Calculated properties

Formula; Space group; Case; Theory; Remark; Highest Γ-point phonon frequency [cm-1]
ZnSbP; #24; -; r2SCAN; without LO-TO splitting; 349
Pt4Cu; #139; -; PET-OMat-S (machine-learned potential); without LO-TO splitting; 215
Ge4Sn2S4TeSe; #8; -; r2SCAN; "doubtful: it relaxed to a cell whose proportions differ from the given one's by over 8%; without LO-TO splitting"; 266
YLu3Zr2P6; #38; +0.75% (010) biaxial strain; PET-OMAD-S (machine-learned potential); without LO-TO splitting; 341
PdPt5Ag2; #71; -; PET-OMat-S (machine-learned potential); without LO-TO splitting; 208
ZnIn4As4S; R3m; on the lattice of ZnIn4P4S; PBEsol; without LO-TO splitting; 328
TaNb2Au6; #166; -; PET-MAD-S 1.6 (machine-learned potential); without LO-TO splitting; 183
InAl4As4Sb; #160; -; PBEsol; without LO-TO splitting; 370
half-Heusler LuPdBi; -; -; PET-OMat-S (machine-learned potential); without LO-TO splitting; 135
Sc3Ga2Al2N7; #166; -; PET-OMat-S (machine-learned potential); without LO-TO splitting; 692
chalcopyrite CuGaTe2; I-42d; -; PET-OMat-S (machine-learned potential); without LO-TO splitting; 195
Ba3SrC8; C2; +5.4% shear strain between [100] and [010]; HSE06; without LO-TO splitting; 1945
iron monoboride; #187; +1.5% (11-20) biaxial strain; HSE06; without LO-TO splitting; 619
CaPdAl6; #123; -; HSE06; without LO-TO splitting; 408
Na2Pd3O4; #71; uniaxially strained by +2% along [001], zero transverse strain; r2SCAN; without LO-TO splitting; 571
half-Heusler ScPtSn; -; -; r2SCAN; without LO-TO splitting; 219
RhCu2Al; #216; -; PBEsol; without LO-TO splitting; 305
NaAgTe; #129; -; HSE06; without LO-TO splitting; 145
NaCu2AsTe4; #121; -; PET-OMat-S (machine-learned potential); without LO-TO splitting; 192
Ag2CdSnBr6; R3; -; r2SCAN; without LO-TO splitting; 153
Ge2Sn4SiC; Amm2; +1.6% uniaxial strain along [100]; PBEsol; without LO-TO splitting; 496
BaCa4Cd; #123; +1.5% (001) biaxial strain; PBEsol; without LO-TO splitting; 174
Cu4Si; #87; -; HSE06; without LO-TO splitting; 260
Hf5Si; #155; fixed Ti5Si cell; r2SCAN; without LO-TO splitting; 437